crystal, case, method, remark, result
"AlN(0001), with three F for every four top Al atoms", "surface Al atom (bonded to 3 N and F; 1.8 Å below the adsorbate-free surface's top heavy atom) beside intact adsorbed acetic acid, coverage 1.00 per nm²", r2SCAN+rVV10, the slab has an unscreened polarization field; a bond of the surface opens, length of the shortest aluminum–nitrogen bond 1.86 angstrom; longest Al–N bond length 1.91 angstrom; bond distance R(Al–F) 1.93 angstrom
fully passivated Ge(100)-2×1 with one SH on each dimer atom along one side of the row and one H on each along the other, "band of the Mo-Cl stretch of Cl bonded to Mo (mixed with the skeletal bend at Mo bonded to Cl, two O and S; one mode per cell) at the reacting site after the step S-H* + MoO2Cl2 → S-MoO2Cl* + HCl, 1.3 nm² cell", GGA-PBEsol, the product may have lower forms, average bond length for the stretching mode 2.272 angstrom